Si₀.₅Ge₀.₅(100)-(2×1) with one Cl on each dimer atom versus amorphous SiO₂ with 4.1 OH per nm², initial uptake of SiH3Cl with no inhibitor, precursor partial pressure 10 Pa / transition-state theory on HSE06-D3(BJ)//r2SCAN+rVV10 (no better than guessing on published processes) (remark: r2SCAN+rVV10 missed its lab check on sticking probabilities; first steps on ideal surfaces, not a film's selectivity; one patch of a glass that a learned potential made; the limits are for a further step that takes 1 s or no time; the slab has a lower form; this approach missed its lab check on selectivity; uptake on Cl-terminated SiGe may be too low) / lower limit of [log10 R_uptake(Cl-terminated SiGe) − log10 R_uptake(SiO₂)] at 400 °C -17.2 / lower limit of [log10 R_uptake(Cl-terminated SiGe) − log10 R_uptake(SiO₂)] at 500 °C -16.7 / lower limit of [log10 R_uptake(Cl-terminated SiGe) − log10 R_uptake(SiO₂)] at 600 °C -16.4 / log10 uptake rate ratio (Cl-terminated SiGe over SiO₂, 400 °C, upper bound) -4.9 / log10 uptake rate ratio (Cl-terminated SiGe over SiO₂, 500 °C, upper bound) -4.2 / log10 uptake rate ratio (Cl-terminated SiGe over SiO₂, 600 °C, upper bound) -3.7